r2SCAN meta-GGA predicts that a Zn atom (neighbours O at 1.98, 2.00, 2.08 and 2.14 Å; H at 1.87 Å; nearest metal In at 2.92 Å; 1.86 Å from the defect) at interstitial H (charge -1; as H on metal; nearest metals Zn at 1.9 Å, In at 1.9 Å, Zn at 2.1 Å, Zn at 2.2 Å and In at 3.4 Å) in amorphous mixed oxide of indium, gallium and zinc in the atomic proportions 2:1:3 (remark: not checked against measurements; a learned potential made the glass; usually not the lowest form at this charge; includes a lasting rearrangement of the glass; without the cell's charged background, about 0.2 eV higher per unit of positive charge; with the core hole its sign may differ) has an initial-state Zn 1s binding-energy shift (relative to its element's mean in the defect-free film) of 0.20 eV and an initial-state Zn 1s binding-energy shift (relative to the same atom without the defect) of -0.06 eV. r2SCAN meta-GGA predicts that a Zn atom (bonded to 5 O; 3.60 Å from the defect) at an O vacancy holding one H (charge +1; as H on metal; the missing O was bonded to 4 Zn; nearest metals Zn at 1.9 Å, Zn at 2.0 Å, Zn at 2.0 Å, Zn at 2.4 Å and Zn at 3.1 Å) in amorphous Ga-Zn-O with Ga:Zn = 1:5 (remark: not checked against measurements; a learned potential made the glass; without the cell's charged background, about 0.2 eV higher per unit of positive charge; with the core hole its sign may differ) has an initial-state Zn 1s binding-energy shift (relative to its element's mean in the defect-free film) of 0.06 eV and an initial-state Zn 1s binding-energy shift (relative to the same atom without the defect) of -0.11 eV. r2SCAN meta-GGA gives a Zn atom (bonded to 4 O; 2.55 Å from the defect) at interstitial H (charge -1; as a hydroxyl; nearest metals Zn at 2.3 Å, In at 2.4 Å, Zn at 2.5 Å, Zn at 2.6 Å and In at 3.1 Å) in amorphous In-Zn-O with In:Zn = 1:2 (remark: not checked against measurements; a learned potential made the glass; it may ionize in a larger cell; metals trap two of the electrons, and in HSE06 such forms are almost never as stable as charge +1; includes a lasting rearrangement of the glass; without the cell's charged background, about 0.2 eV higher per unit of positive charge; with the core hole its sign may differ) an initial-state Zn 1s binding-energy shift (relative to its element's mean in the defect-free film) of -0.04 eV and an initial-state Zn 1s binding-energy shift (relative to the same atom without the defect) of 0.19 eV. r2SCAN meta-GGA gives a Zn atom (bonded to 4 O; 3.91 Å from the defect) at interstitial H (charge +1; as a hydroxyl; nearest metals Zn at 2.3 Å, Zn at 2.3 Å, Zn at 2.6 Å, Zn at 2.6 Å and Zn at 2.7 Å) in amorphous In-Zn-O with In:Zn = 1:5 (remark: not checked against measurements; a learned potential made the glass; without the cell's charged background, about 0.2 eV higher per unit of positive charge; with the core hole its sign may differ) an initial-state Zn 1s binding-energy shift (relative to its element's mean in the defect-free film) of -0.36 eV and an initial-state Zn 1s binding-energy shift (relative to the same atom without the defect) of -0.04 eV. r2SCAN meta-GGA predicts that a Zn atom (neighbours O at 1.92, 1.95, 1.95 and 1.96 Å; nearest metal Zn at 2.78 Å) in amorphous Ga-Zn-O with Ga:Zn = 2:1 (defect-free, quenched sample 7) (remark: not checked against measurements; a learned potential made the glass) has an initial-state Zn 1s binding-energy shift (relative to its element's mean in the defect-free film) of 0.10 eV. r2SCAN meta-GGA predicts that a Zn atom (bonded to 4 O; 2.96 Å from the defect) at interstitial H (charge -1; as a hydroxyl; nearest metals Zn at 2.5 Å, Zn at 2.6 Å, Zn at 3.0 Å, Ga at 3.0 Å and Zn at 3.2 Å) in amorphous Ga-Zn-O with Ga:Zn = 1:1 (remark: not checked against measurements; a learned potential made the glass; metals trap two of the electrons; without the cell's charged background, about 0.2 eV higher per unit of positive charge; with the core hole its sign may differ) has an initial-state Zn 1s binding-energy shift (relative to its element's mean in the defect-free film) of 0.01 eV and an initial-state Zn 1s binding-energy shift (relative to the same atom without the defect) of 0.06 eV. r2SCAN meta-GGA gives a Zn atom (bonded to 4 O; 3.19 Å from the defect) at an O vacancy with one H 4.4 Å away (charge -1; as H on metal; the missing O was bonded to 2 In and 2 Zn; the metals nearest to the vacant site are In at 1.8 Å, In at 2.0 Å, Zn at 2.2 Å, Zn at 3.2 Å and In at 3.5 Å) in amorphous In-Zn-O with In:Zn = 2:1 (remark: not checked against measurements; a learned potential made the glass; the structure isn't a minimum in HSE06; it may ionize in a larger cell; metals trap two of the electrons, and in HSE06 such forms are almost never as stable as charge +1; without the cell's charged background, about 0.2 eV higher per unit of positive charge; with the core hole its sign may differ) an initial-state Zn 1s binding-energy shift (relative to its element's mean in the defect-free film) of -0.01 eV and an initial-state Zn 1s binding-energy shift (relative to the same atom without the defect) of 0.17 eV.